Calculated properties

Au in Fm-3m, -1.5% biaxial strain in the (111) plane | N12 | density of states within about 0.2 eV of the Fermi level: 0.276 states/eV per atom | mean Fermi velocity: 13.79 10⁵ m/s | Drude plasma energy (mean over directions): 9.033 eV | Drude plasma energy (in the basal plane): 9.078 eV | Drude plasma energy (along c): 8.943 eV | resistivity times mean free path, ρλ (mean over directions): 8.426 10⁻¹⁶ Ω m² [measured: unstrained Au (Fm-3m): plasma energy 9 eV (approximate, Drude plasma energy), plasma energy 9.02 eV (Drude fit to measurements, epsilon infinity taken as 1)]
SnSiC3 in R-3m, on the lattice of GeSiC3 | r2SCAN-L | density of states within about 0.2 eV of the Fermi level: 0.115 states/eV per atom
RhHfP in P-62m, with the lattice vectors of TaRhP | HSE06 | density of states within about 0.2 eV of the Fermi level: 0.329 states/eV per atom
BaCo2Sb2 in I4/mmm, on the lattice of BaRh2Sb2 | r2SCAN | density of states within about 0.2 eV of the Fermi level: 0.675 states/eV per atom | spin polarisation near the Fermi level: 10.24 % | largest spin moment on one atom: 0.839 μB
FeMn in P-6m2 | LDA | density of states within about 0.2 eV of the Fermi level: 1.081 states/eV per atom | mean Fermi velocity: 3.717 10⁵ m/s
Al4N3Sb in Pm | AM05 | density of states within about 0.2 eV of the Fermi level: 0.210 states/eV per atom
Pd2Au in Immm | LDA | density of states within about 0.2 eV of the Fermi level: 1.457 states/eV per atom | mean Fermi velocity: 2.839 10⁵ m/s
V4N in Cmmm | LDA | density of states within about 0.2 eV of the Fermi level: 0.533 states/eV per atom
BePbSb2 in I-42d | PBEsol | density of states within about 0.2 eV of the Fermi level: 0.149 states/eV per atom
1T-PtSe2 | LDA (remark: doubtful: it relaxed to a cell whose proportions differ from the given one's by over 8%) | density of states within about 0.2 eV of the Fermi level: 0.276 states/eV per atom | mean Fermi velocity: 4.823 10⁵ m/s
Fe2BaC2 in I4/mmm, -3% (001) biaxial strain | revTPSS | density of states within about 0.2 eV of the Fermi level: 0.896 states/eV per atom
Zn2HfMg in Fm-3m, with the lattice vectors of MgTiZn2 | HSE12 | density of states within about 0.2 eV of the Fermi level: 0.208 states/eV per atom | mean Fermi velocity: 7.816 10⁵ m/s
MgPdCuGa in F-43m, on the lattice of MgPdCuSi | HSE06 | density of states within about 0.2 eV of the Fermi level: 0.236 states/eV per atom | mean Fermi velocity: 13.57 10⁵ m/s
Ni2PdGe4 in R-3m, +1.5% (0001) biaxial strain | PBEsol | density of states within about 0.2 eV of the Fermi level: 0.344 states/eV per atom | energy relative to the unstrained cell: 5.365 meV/atom | mean in-plane stress, positive in tension: 3.760 GPa
GaZn2Rh in P4/mmm, with the lattice vectors of RhCu2Ga | r2SCAN | density of states within about 0.2 eV of the Fermi level: 0.336 states/eV per atom | mean Fermi velocity: 8.649 10⁵ m/s | Drude plasma energy (mean over directions): 7.568 eV | Drude plasma energy (in the basal plane): 7.637 eV | Drude plasma energy (along c): 7.429 eV | resistivity times mean free path, ρλ (mean over directions): 7.939 10⁻¹⁶ Ω m²
Si4C3Ge in P-43m, +1% biaxial strain in the (001) plane | PBEsol | density of states within about 0.2 eV of the Fermi level: 0.135 states/eV per atom | energy relative to the unstrained cell: 2.156 meV/atom | mean in-plane stress, positive in tension: 2.859 GPa